Computed values

At the HSE06-D3(BJ)//r2SCAN+rVV10 level, the reaction Si-H* + Si(NMe2)4 → Si-Si(NMe2)3* + HNMe2 (ligand exchange on a hydrogen-ended surface) on Si(100)-(2×1), with one H on each dimer atom (1.18 nm² cell) (remark: not checked against measurements; a higher saddle may lie on the way; the saddle covers only part of the step) shows an activation barrier (from the adsorbed state) of 1.79 eV, a transition-state energy (relative to the separated reactants) of 1.09 eV, a reverse barrier (from the adsorbed products) of 1.65 eV and an overall barrier (largest rise from any state to a later one, desorption included) of 1.79 eV.
According to ωB97X-D3(BJ), the ligand redistribution Nb(C2H5)F4(g) + Zn(C2H5)2(g) → Nb(C2H5)2F3(g) + Zn(C2H5)F(g) has a reaction entropy at 298 K and 1 bar of -16.8 J/(mol K) and a zero-point contribution to the reaction enthalpy of 1.3 kJ/mol.
At the r2SCAN+rVV10 level, initially clean GaAs(110) with 8.9 adsorbed HCl molecules per nm² (1.35 nm² supercell) (remark: a rebuilt layer, which a real surface needn't reach) shows a mean Bader charge (added Cl bonded to 1 Ga) of -0.60 e and a mean Cl-Ga bond length (added Cl bonded to 1 Ga) of 2.170 Å.
At the r2SCAN+rVV10 level, the band of the antisymmetric N-C stretch of CH3 bonded to N (mixed with the rock of CH3 bonded to N; one mode per cell) at the reacting site after the step SiMe3(NMe2) → SiMe3* + NMe2* on clean (0001) facet of hexagonal La2O3 (1.2 nm² surface cell) (remark: not checked against measurements; the product may have lower forms) shows an infrared intensity (per cell, field normal to the surface) of 0.7 km/mol.
According to r2SCAN+rVV10, the etch step (*O)2SiF2 + HF(g) + MeOH(g) → (*O)SiF3 + *OH + CH3OH(g) (HF breaking the Si-O back bond, with MeOH as the proton's relay) on hydroxylated α-quartz SiO2(0001) (9.7 geminal silanols/nm²) (cell area 1.44 nm²) (remark: this method missed its lab check on barriers; a higher saddle may lie on the way; a lower path may exist) has an activation barrier (from the adsorbed state) of 1.52 eV, a transition-state energy (relative to the separated reactants) of -0.02 eV, a reverse barrier (from the adsorbed products) of 0.64 eV and an overall barrier (largest rise from any state to a later one, desorption included) of 1.52 eV.
According to DFT (r2SCAN), an O atom (bonded to 1 In, 1 Ga and 2 Zn at 1.92 to 2.29 Å) in amorphous In-Ga-Zn oxide (In:Ga:Zn = 2:3:1) (defect-free, quenched sample 5) (remark: such values missed their lab check; a learned potential made the glass) has a quadrupole coupling C_Q of ¹⁷O of -2.24 MHz and a field-gradient asymmetry η of 0.49.
At the HSE06 on r2SCAN geometries level, an H atom (neighbours In at 1.92 Å (which has 4 O), In at 2.16 Å (5 O); nearest O at 2.53 and 2.68 Å) at an O vacancy holding one H (charge 0; as H on metal; the missing O was bonded to 1 In, 1 Ga and 1 Zn; nearest metals Zn at 1.7 Å, Ga at 1.8 Å, In at 2.3 Å, Zn at 3.4 Å and Zn at 3.5 Å) in amorphous In-Ga-Zn-O (In:Ga:Zn = 5:1:6) (remark: a learned potential made the glass; it may ionize in a larger cell; this form is never the stable one in HSE06) shows a net s spin on the atom (in its PAW sphere) of 0.016 electrons.
At the DFT (r2SCAN) level, an O atom (bonded to 1 Ga and 2 Zn; to 1 Ga and 3 Zn without the defect; 3.80 Å from the defect) at interstitial H (charge +1; as a hydroxyl; nearest metals Ga at 2.2 Å, Ga at 2.4 Å, Ga at 2.6 Å, Ga at 3.1 Å and Zn at 3.3 Å) in amorphous Ga-Zn-O with Ga:Zn = 2:1 (remark: such values missed their lab check; a learned potential made the glass) shows a quadrupole coupling C_Q of ¹⁷O of 4.83 MHz and a field-gradient asymmetry η of 0.33.
At the PBEsol + harmonic transition-state theory on rescaled r2SCAN geometries and vibrations level, migration of the He interstitial in tungsten carbide (P-6m2) (direction of minimum diffusivity, lying in the (001) plane) (remark: not checked against measurements) shows a log10 of the diffusivity in m²/s (100 °C) of -30.4, a log10 of the diffusivity in m²/s (400 °C) of -19.7, a log10 of the diffusivity in m²/s (800 °C) of -14.7, an activation energy of diffusion (Arrhenius slope at 400 °C) of 1.78 eV and a log10 of the diffusion prefactor D0 in m²/s (400 °C) of -6.3.
According to rev-vdW-DF2//r2SCAN+rVV10, Ti(NMe2)4 adsorbed on hydroxylated β-Ga2O3(010), with 5.8 terminal OH and 5.8 bridging OH per nm² (molecularly adsorbed at 0.73 per nm²) (remark: not checked against measurements; partly dissociated, with a bond stretched by over 18%; at best metastable, as a reacted form is lower in r2SCAN+rVV10) has an adsorption energy (negative if bound) of -0.99 eV.
According to HSE06 on r2SCAN geometries, InAs:Hg (F-43m, [Hg] = 1.1×10²¹ cm⁻³, 6.25% of the In sublattice) (regular array of uncharged dopant atoms, r2SCAN+rVV10-optimized cell of the undoped host, spin-orbit effects omitted) (remark: this method missed its lab check) has a calculated change in the band gap on doping (between the host-like band edges) of -0.123 eV.
At the LAK on r2SCAN geometries level, an In atom (bonded to 6 O; 2.95 Å from the defect) at interstitial H (charge +1; as a hydroxyl; nearest metals In at 2.8 Å, In at 2.9 Å, In at 2.9 Å, In at 3.0 Å and In at 3.0 Å) in amorphous In-Ga-Zn-O (In:Ga:Zn = 10:1:1) (remark: such values missed their lab check, which had only other elements; a learned potential made the glass; includes a lasting rearrangement of the glass) shows a quadrupole coupling C_Q of ¹¹⁵In of 117 MHz.
At the HSE06 ΔSCF on r2SCAN geometries level, a Zn atom (with a share of the trapped electrons; neighbours O at 1.95 and 1.95 Å; nearest metal In at 2.60 Å; 4.07 Å from the defect) at interstitial H (charge -1; as a hydroxyl; nearest metals Zn at 2.5 Å, Zn at 2.5 Å, Zn at 2.6 Å, Zn at 2.7 Å and In at 2.9 Å) in amorphous In-Zn oxide (In:Zn = 1:5) (remark: not checked against measurements; a learned potential made the glass; it may ionize in a larger cell; metals trap two of the electrons, and in HSE06 such forms are almost never as stable as charge +1; includes a lasting rearrangement of the glass; without the cell's charged background, about 0.2 eV higher per unit of positive charge) shows a core-level Zn 2p binding-energy shift (relative to its element's mean in the defect-free film) of 0.05 eV.
At the LC-ωPBE-D3(BJ)/SMD//B3LYP-D4 level, the aqueous oxidation of the Si-Si bond of Si(SiH3)(OH)2-SiH3 (a cluster model of silicon) by ClO⁻ (3 further explicit waters, etchant at 1 mol/L, an alternative to the lowest path found, multistep oxidation) (remark: this method missed its lab check; only the oxidant's O transfer was searched, and its Cl transfer may be much faster) shows a Gibbs energy barrier at 25 °C (largest rise from the reactants or any minimum reached first) of 64.1 kJ/mol.
According to PBEsol on rescaled r2SCAN geometries, a free-standing [2-1-10] NW (diameter 1.18 nm) of tantalum disilicide (P6_222) (Ta12Si24 per period, 36 atoms in total) (remark: this method missed its lab check on elements' work functions; partly reconstructed from the ideal cut) has a work function of 4.39 eV.
At the r2SCAN+rVV10 level, rhenium cluster containing 5 atoms, supported on cobalt(0001) (lowest-energy geometry found, no chemical reaction with the support) (remark: this method missed its lab check; the program warned about an electronic state) shows an energy to detach one atom as an isolated adatom of 1.71 eV.
According to TASK on r2SCAN geometries, tungsten-doped GeO2 in the rutile (P42/mnm) structure (W on 2.08% of Ge sites, 7.5×10²⁰ W atoms per cm³) (periodic neutral doping, host r2SCAN lattice, site symmetry 2/m 2/m 2/m, without spin-orbit coupling) (remark: not checked against measurements; another form is close in energy, and other methods may prefer it) has a calculated mean energy of the lowest majority-spin W d level in the gap (above the valence band edge) of 1.93 eV, a calculated bottom of the lowest majority-spin W d level in the gap (above the valence band edge) of 1.93 eV, a calculated top of the lowest majority-spin W d level in the gap (above the valence band edge) of 1.94 eV, a filling of the lowest majority-spin W d level in the gap of 100 % and a share on W of the lowest majority-spin W d level in the gap of 78 %.
According to LC-ωPBE-D3(BJ)/SMD//B3LYP-D4, the wet chemical oxidation of the Si-Si bond of Si(OH)3-SiH(SiH3)2 (Si cluster model) with aqueous H2O2 (with 3 extra water molecules treated explicitly, 1 mol L⁻¹ etchant, oxidation via a multistep mechanism) (remark: this method missed its lab check; in ωB97M-V/SMD it lies below a neighboring minimum, so is no barrier from that side) has a Gibbs energy of the first transition state relative to the separated reactants (Si-O forms and H transfer, 25 °C) of 75.6 kJ/mol.
According to PBEsol on rescaled r2SCAN geometries, O(i) in platinum dialuminide (Fm-3m) (energetically most favorable site, gaseous O2 as the O reservoir) (remark: not checked against measurements; the lowest interstitial has a host atom off its site, which may take a high barrier to reach; in the undisturbed crystal it would dissolve less, bind to vacancies more strongly and perhaps move faster) has a solution energy (without zero-point energy) of -2.28 eV and a solution energy (with zero-point energy from r2SCAN) of -2.26 eV.
According to DFT (r2SCAN), C on Ga's site with added H near the interface of Al2O3 on cation-terminated In0.5Ga0.5As(001) (2.9 Å into In0.5Ga0.5As from interface 1 (cation-terminated top (001) face of In0.5Ga0.5As, in contact with Al2O3)) (remark: one site in one model; includes a wider rearrangement of the stack; the defect moves or rebonds away from this site; not checked against measurements) has a passivation reaction energy (negative if exothermic) exchanging atoms with H2 molecules (Fermi level at mid-gap of In0.5Ga0.5As) of -1.10 eV.
According to HISS, substitutional N on an O site with added H near the amorphous Al2O3/amorphous InGaZnO4 interface (d_int = 0.2 Å (in a-InGaZnO4, from interface #1)) (remark: one site in one model; a metastable level in HSE06; the glass itself may hold the carrier; the passivant doesn't stay bonded at the defect; includes a wider rearrangement of the stack; the same calculation in HSE06 missed its lab check) has a transition level above valence band of amorphous InGaZnO4 (+3/+2) of 2.73 eV and a transition level above valence band of amorphous InGaZnO4 (+2/+1) of 2.56 eV.
At the DD-r2SCAN level, Mn(Al) in rhombohedral lanthanum aluminate (ground-state structure at each charge state q) (remark: not checked against measurements) shows a transition level above valence band (0/-1) of 4.01 eV.
At the HSE06 ΔSCF level, a Si atom (bonded to 3 C at 1.89 to 1.95 Å and 1 Si at 2.51 Å; 1.5 Å from the defect's centre; 1.1 Å into the 4H-SiC from the interface) at an O vacancy (charge 0; 0.3 Å into the amorphous SiO2 from the interface) in a stack of 4H-SiC(1-100) with an overlayer of SiO2 (remark: atoms' shifts narrowly missed their lab check; one small model of the interface; the frozen core made Si's shifts 12% too large in test molecules) shows a core-level Si 2p binding-energy shift (relative to the mean line inside the 4H-SiC without the defect) of 0.05 eV.
At the PBEsol on r2SCAN geometries level, Rh diffusing by the vacancy mechanism in iridium monosilicide (Pnma) (Ir sublattice, paired with V_Ir, lattice parameters b < a < c) (remark: the same calculation in r2SCAN missed its lab check; an upper bound) shows an activation energy of diffusion at a fixed vacancy concentration of 2.91 eV.